Calculated properties

r²SCAN+rVV10 predicts that a neutral In atom on Si's site in bare Si(001)-(2×1) surface, biaxial strain +3.0% (surface supercell of 2.51 nm²) (remark: a bare dimer is flat rather than buckled in some state; a structure isn't fully relaxed; on this stretched face a flat dimer may be lower; the reference has a trapped carrier, so it depends on that one's depth) has a mean length of the In atom's bonds to the host (in the fourth atomic layer (between the dimer rows)) of 2.58 Å and a mean length of the In atom's bonds to the host (in the ninth atomic layer) of 2.55 Å. r²SCAN+rVV10 gives a neutral In atom on Si's site in clean Si(001)-2×1, with its top layer of P (2.36 nm² cell) a mean length of the In atom's bonds to the host (in the second atomic layer) of 2.58 Å, a mean length of the In atom's bonds to the host (in the third atomic layer (between the dimer rows)) of 2.56 Å, a mean length of the In atom's bonds to the host (in the fourth atomic layer (between the dimer rows)) of 2.55 Å, a mean length of the In atom's bonds to the host (in the fourth atomic layer (under a dimer row)) of 2.48 Å, a mean length of the In atom's bonds to the host (in the sixth atomic layer) of 2.53 Å and a mean length of the In atom's bonds to the host (in the ninth atomic layer) of 2.53 Å.